Calculations on a free-standing (111) slab of polar orthorhombic (Pca21) ZrO<sub>2</sub> with 5 cation layers (polar along c, added OH⁻/H⁺ ion pairs at 2 per 46 Å² cell, anion on the positive face and cation on the negative) with r2SCAN+rVV10 (remark: not checked against measurements) yield a d_1,2 (cation layers numbered from the P+ surface) of 2.943 angstrom, a d_2,3 (cation layers numbered from the P+ surface) of 2.893 angstrom, a d_3,4 (cation layers numbered from the P+ surface) of 2.893 angstrom and a d_4,5 (cation layers numbered from the P+ surface) of 2.944 angstrom.
Calculations on a free-standing (101) slab of polar orthorhombic (Pca21) Hf<sub>0.5</sub>Zr<sub>0.5</sub>O<sub>2</sub> with 8 cation layers (polar axis c, Hf and Zr in alternate planes, with 1 × (O replaced by N on the positive face and O replaced by F on the negative face) per 37 Å² cell) with r2SCAN+rVV10 (remark: not checked against measurements) yield a d_1,2 (cation layers numbered from the P+ surface) of 1.692 angstrom, a d_2,3 (cation layers numbered from the P+ surface) of 1.819 angstrom, a d_3,4 (cation layers numbered from the P+ surface) of 1.846 angstrom, a d_4,5 (cation layers numbered from the P+ surface) of 1.822 angstrom, a d_5,6 (cation layers numbered from the P+ surface) of 1.788 angstrom and a d_6,7 (cation layers numbered from the P+ surface) of 1.915 angstrom.
Calculations on a freestanding (010)-oriented antipolar Pbca HfO<sub>2</sub> thin film with a thickness of 2 cation layers (bare slab, Miller indices for a 10.0 × 5.2 × 5.0 Å cell) with r2SCAN+rVV10 (remark: not checked against measurements; the film left that phase as it relaxed, and what it became depends on the search) yield an interlayer separation Δz between cation planes 1 and 2 (plane 1 at the surface, two-face average) of 2.303 angstrom.